Calculated properties

CaNbO4 in P-1
functional: r²SCAN
density ρ: 3.86 g/cm³
E_hull (compound itself excluded from the hull): 67 meV/atom
cohesive energy: 6.18 eV per atom

Ru3Ir5 in I-4m2, (114) surface
functional: r²SCAN
γ_surf: 2.66 J m⁻²

CaRu2GeN in Cmcm
functional: r²SCAN
density ρ: 7.08 g/cm³
E_hull (compound itself excluded from the hull): 0 meV/atom
cohesive energy: 5.21 eV per atom
electronic density of states at the Fermi level N(EF): 0.51 per eV per atom

Cu₂GeO₃ in Cc, gallium atom occupying a germanium lattice site
functional: r2SCAN, against HSE06's band edges
acceptor CTL w.r.t. VBM: 0.20 eV
deepest defect level measured from the nearest band edge: 0.20 eV
defect emission peak energy: 1.22 eV
classical energy barrier to non-radiative capture at the defect: 2.88 eV

BaCuSb in P6₃/mmc
functional: r²SCAN
B0: 49 GPa

HfSe5 in Cmcm
functional: r2SCAN+rVV10
formation energy: -0.75 eV per atom

Li₈TaNb₇O₂₄ in R3, nitrogen atom occupying an oxygen lattice site
functional: the study of a defect (r2SCAN, along one configuration coordinate)
defect Huang-Rhys factor S: 16.1
room-temperature linewidth of the acceptor emission band: 0.671 eV

Ta3C in R-3m, dilute N solute
functional: r²SCAN
E_sol(N_C): -3.16 eV
E_sol(N_C) at the solubility limit: 0.01 eV
volume change per N atom substituting for C: -1.4 Å³

Ce₃GeO₈ in I4̄2m
functional: r²SCAN
formation energy: -3.19 eV per atom

AuSc₇Mo₁₂O₄₈ in P1
functional: r²SCAN
calculated band gap: 1.07 eV

BaPbI₄ in C2/m
functional: r2SCAN+rVV10
volume per atom: 46.8 A^3/atom

K₆CdO₄ in P6₃mc
functional: r2SCAN+rVV10
magnetization M: 0.00 Bohr magnetons per atom